Computed values

PBEsol ΔSCF on r²SCAN+rVV10 geometries predicts that a surface Zr atom (bonded to 6 O, and to F of the adsorbate; 1.1 Å below the adsorbate-free surface's top heavy atom; one of 2 alike) beside intact adsorbed hexafluorobutadiene on bare monoclinic ZrO2(-111) (coverage 0.75 per nm²) (remark: its lab check passed, but had no case like this; its calibration, in a metal, may not carry over; at best metastable, as a reacted form is lower; less sure for a transition metal in a compound) has a Zr 3d5/2 binding energy (referenced to the vacuum level of the adsorbate-free surface, calibrated to one measured line) of 186.55 eV.